DFT results

Q: What does DFT (PBEsol) give for CaMgZnWO₆ [R3]?
A: The bulk modulus B0 is 138 GPa.

Q: What does HSE06 hybrid DFT give for Nb₃VW₂ [P3m1]?
A: The bulk modulus B0 is 226 GPa.

Q: What does r2SCAN meta-GGA give for MgYPd₂ [Fm3̄m]?
A: The bulk modulus B0 is 96 GPa.

Task: estimate the PET-OMAD-S (machine-learned potential) result for CdAsP [I2₁2₁2₁].
Answer: bulk modulus B0 45 GPa

Q: What does DFT (PBEsol) give for AgCuAl2 [Pmmm]?
A: The bulk modulus B0 is 110 GPa.

Q: What does HSE06 hybrid DFT give for HfPdSi [P6̄m2]?
A: The bulk modulus B0 is 174 GPa.

Task: estimate the DFT (PBEsol) result for CuTi₂Sb₂P [Cm].
Answer: bulk modulus B0 115 GPa

Q: What does DFT (PBEsol) give for CoSnSi [F4̄3m]?
A: The bulk modulus B0 is 131 GPa.

Q: What does DFT (PBEsol) give for In₂Al₃As₃P₂ [Imm2]?
A: The bulk modulus B0 is 70 GPa.

Task: estimate the Stillinger-Weber (force field) result for Hg₅SSe₄ [I4̄].
Answer: bulk modulus B0 55 GPa

Q: What does DFT (PBEsol) give for LaCuO2 [P63/mmc]?
A: The bulk modulus B0 is 111 GPa.
Experiment gives LaCuO2 (delafossite, R-3m) a bulk modulus of 154 GPa (powder, 298 K, 3rd-order Birch-Murnaghan fit, high-pressure XRD).

Task: estimate the HSE06 hybrid DFT result for EuMn₂Bi₂ [P3̄m1] (remark: not the ground state).
Answer: bulk modulus B0 38 GPa

Q: What does PET-OMat-S (machine-learned potential) give for BaSrPb₄Te₆ [C2/m]?
A: The bulk modulus B0 is 35 GPa.

Q: What does PBEsol+D3(BJ) give for NaGeO₆I [P312]?
A: The bulk modulus B0 is 72 GPa.

Task: estimate the DFT (PBEsol) result for CaMgPd₂Ge₂ [P3̄m1].
Answer: bulk modulus B0 79 GPa

Task: estimate the DFT-LDA result for TeAsBr [P3m1].
Answer: bulk modulus B0 34 GPa

Q: What does PET-MAD-S 1.6 (machine-learned potential) give for InGaAl3Sb5 [R3m]?
A: The bulk modulus B0 is 48 GPa.

Task: estimate the PET-OMat-S (machine-learned potential) result for YPtAuAg [I4̄m2].
Answer: bulk modulus B0 116 GPa

Q: What does MACE-MPA-0 (machine-learned potential) give for SrNb₂Si₂C [P4/mmm]?
A: The bulk modulus B0 is 119 GPa.

Task: estimate the DFT (PBEsol) result for MoVC [P2₁/m].
Answer: bulk modulus B0 258 GPa

Q: What does DFT (PBEsol) give for Ca₄ZnIn [P4/mmm]?
A: The bulk modulus B0 is 27 GPa.

Q: What does PET-OMat-S (machine-learned potential) give for Mg₃Sc₄Ta [P4/mmm]?
A: The bulk modulus B0 is 54 GPa.

Task: estimate the SevenNet-l3i5 (machine-learned potential) result for KB2TaO6 [R-3].
Answer: bulk modulus B0 47 GPa

Task: estimate the PET-OMAD-S (machine-learned potential) result for Ba₄BiTe₂I [I4/mmm].
Answer: bulk modulus B0 26 GPa